Computed values

* amorphous SiO2 with 4.1 OH per nm², reaction O-H* + Ru(dmbd)(CO)3 → O-Ru(CO)3(dmbd·H)* (Ru(dmbd)(CO)3 = tricarbonyl(2,3-dimethylbutadiene)ruthenium) at a full inhibitor layer of acetic acid (bound by AcOH + OH* → C2H3O2* + H2O; 3.4 per nm²), 1.45 nm² cell, gas at 10 Pa: transition-state theory on r2SCAN+rVV10 (remark: not checked against measurements; one patch of a glass that a learned potential made; the slab has a lower form; with estimated vibrations) log10 of the pre-exponential factor for the reaction from the adsorbed state in s⁻¹ at 250 °C 14.1, log10 of the first-order rate constant for reaction of the adsorbed species, in s⁻¹, at 250 °C -12.0